Computed values

Crystal, Symmetry, Theory, Result
FeB2 (iron diboride), Pnma, PBEsol, density 6.10 g/cm³
W3Al2GeSi3, C2, r2SCAN, density 9.93 g/cm³; energy above competing phases 34 meV/atom; cohesive energy 5.63 eV/atom; states at Fermi level 0.40 per eV per atom